Crystal	Symmetry	System	Method	Result
Mg₂Ni₃B	R3̄m, No. 166	Al-for-Ni substitution, 1 in 12	r2SCAN meta-GGA	density of electronic states g(E) within roughly 0.4 eV on either side of the Fermi level 0.393 states/eV per atom
CaAg3Ga3	P21/m	-	OFR2	density of electronic states g(E) within roughly 0.4 eV on either side of the Fermi level 0.363 states/eV per atom
PtTiNb₂S₈	P3m1, No. 156	neutral Nb vacancy defect (site 1 of 2), 36-atom cell	rVV10	density of electronic states g(E) within roughly 0.4 eV on either side of the Fermi level 0.444 states/eV per atom
InGa4P4As	Cm	(010) surface, 5.9 Å film	r2SCAN meta-GGA	electron affinity 4.83 eV
Ag₃Rh₃Co₆Al₄	Cm, No. 8	-	r2SCAN meta-GGA	magnetization M 0.69 Bohr magnetons per atom
ZrFePd₄	F4̄3m, No. 216	-	LAK	density of electronic states g(E) within roughly 0.4 eV on either side of the Fermi level 0.886 states/eV per atom; spin polarization around the Fermi energy -59.70 %; largest local spin magnetic moment μ_spin 3.411 μB
ordered Mg₀.₈₇₅Zn₀.₁₂₅O	P4/mmm, No. 123	neutral O vacancy defect (site 3 of 4), 32-atom cell	r2SCAN meta-GGA	average outward movement of the atoms coordinating the defect site -0.034 Å; maximum host-atom displacement 0.270 Å
Ca₂Pd₃Sn₂	R3m, No. 160	-	vdW-DF-C09	density of electronic states g(E) within roughly 0.4 eV on either side of the Fermi level 0.518 states/eV per atom